Simulation summary

Crystal	Space group	Functional	Result
NaPtO3	No. 148	r2SCAN meta-GGA	magnetization 0.19 T; spin polarisation at the Fermi level -79 %
Mn7(HPO4)4(PO4)2	No. 2	r2SCAN+U	T_CW -25 K